Compound, Space group, Theory, Result
GeSi2N4, Pm, PBEsol, theoretical band gap 3.47 eV
RuO₂, "P4₂/mnm, no. 136", RPBE, lowest optical phonon at the zone centre (negative if imaginary) 181.3 cm⁻¹